Calculated properties

| formula | space group | case | method | remark | result |
|---|---|---|---|---|---|
| SrLaBi | I4/mmm | (100) surface, 7.3 Å film | PBE | - | electronic DOS in a window of about ±0.2 eV centered on the Fermi energy 1.171 states/eV per atom |
| NbRu2Al | P4/mmm | (110) surface, 6.6 Å film | PBE | - | electronic DOS in a window of about ±0.2 eV centered on the Fermi energy 0.791 states/eV per atom |
| RuIr | P4/mmm | (110) surface, 7.6 Å film | PBEsol | - | electronic DOS in a window of about ±0.2 eV centered on the Fermi energy 1.152 states/eV per atom |
| orthorhombic Hf2TiC3 | Immm, no. 71 | (001) facet, film 4.8 angstroms in thickness | r2SCAN | - | electronic DOS in a window of about ±0.2 eV centered on the Fermi energy 0.397 states/eV per atom |
| monoclinic TiMoGeSi3 | C2, no. 5 | (100) facet, film 4.1 angstroms in thickness | PBEsol | - | electronic DOS in a window of about ±0.2 eV centered on the Fermi energy 0.508 states/eV per atom |
| tetragonal PtCuAl4 | I422, no. 97 | (100) facet, film 12.3 angstroms in thickness | PBE | - | electronic DOS in a window of about ±0.2 eV centered on the Fermi energy 0.429 states/eV per atom |
| GaAl | - | (10-10) film, about 8 Å thick ({211} on the underlying cubic axes), with In for the outermost Al | PBEsol | doubtful | electronic DOS in a window of about ±0.2 eV centered on the Fermi energy 0.445 states/eV per atom |
| hexagonal HfZrN2 | P-6m2, no. 187 | (11-20) facet, film 7.9 angstroms in thickness | optB88-vdW | - | electronic DOS in a window of about ±0.2 eV centered on the Fermi energy 0.529 states/eV per atom |
| CdO | Fm-3m | (001) surface, 14.1 Å film | LDA | - | electronic DOS in a window of about ±0.2 eV centered on the Fermi energy 0.204 states/eV per atom |
| Ru | - | (001) film, about 10 Å thick, with Mo for the outermost Ru | LDA | - | electronic DOS in a window of about ±0.2 eV centered on the Fermi energy 1.227 states/eV per atom |
| 1T-TiSe2 | P-3m1 | - | LDA | - | electronic DOS in a window of about ±0.2 eV centered on the Fermi energy 0.339 states/eV per atom; average v_F 4.475 10⁵ m/s |
| AlCu | - | (11-20)-cut slab, around 8 Å in thickness | PBEsol | - | electronic DOS in a window of about ±0.2 eV centered on the Fermi energy 0.365 states/eV per atom |
| CuSnO2 | P4mm | sheet, 4 layers | LDA+U | doubtful | electronic DOS in a window of about ±0.2 eV centered on the Fermi energy 0.362 states/eV per atom |
| WMo5 | P2/m | - | PBEsol | - | electronic DOS in a window of about ±0.2 eV centered on the Fermi energy 0.583 states/eV per atom |
| InGaTe2 | R-3m | (11-20) surface, 8.5 Å film | BLYP | - | electronic DOS in a window of about ±0.2 eV centered on the Fermi energy 0.386 states/eV per atom |
| monoclinic IrPd3 | P21/m, no. 11 | - | LDA | - | electronic DOS in a window of about ±0.2 eV centered on the Fermi energy 1.549 states/eV per atom |
| CuMnAs | P4/nmm | (100) surface, 5.3 Å film | PBEsol | not the ground state | electronic DOS in a window of about ±0.2 eV centered on the Fermi energy 0.652 states/eV per atom; spin polarisation near the Fermi level -16.60 %; max. atomic spin moment m_s 3.251 μB |
| Ti (titanium) | - | (001)-cut slab, around 12 Å in thickness | LDA | - | electronic DOS in a window of about ±0.2 eV centered on the Fermi energy 2.135 states/eV per atom |
| CoPd | - | (001) film, about 9 Å thick ({311} on the underlying cubic axes), with Rh for the outermost Pd | PBE | - | electronic DOS in a window of about ±0.2 eV centered on the Fermi energy 1.221 states/eV per atom; spin polarisation near the Fermi level -55.55 %; max. atomic spin moment m_s 1.986 μB |
| CuAl2 | Cmmm | - | LDA | - | electronic DOS in a window of about ±0.2 eV centered on the Fermi energy 0.343 states/eV per atom |
| AgCu2Sn | P21/m | - | LDA | - | electronic DOS in a window of about ±0.2 eV centered on the Fermi energy 0.257 states/eV per atom |
| monoclinic TaMoS2Te2 | Cm, no. 8 | two-dimensional structure, 1-layer slab | PBE+D3(BJ) | - | electronic DOS in a window of about ±0.2 eV centered on the Fermi energy 0.652 states/eV per atom |
| trigonal HfSTe | P3m1, no. 156 | - | optB86b-vdW | - | electronic DOS in a window of about ±0.2 eV centered on the Fermi energy 0.224 states/eV per atom; average v_F 3.873 10⁵ m/s |
| CoFe | - | (010)-cut slab, thickness ≈ 12 Å, indexed as {110} in the underlying cubic cell | PBEsol | - | electronic DOS in a window of about ±0.2 eV centered on the Fermi energy 0.970 states/eV per atom; spin polarisation near the Fermi level -64.93 %; max. atomic spin moment m_s 2.779 μB |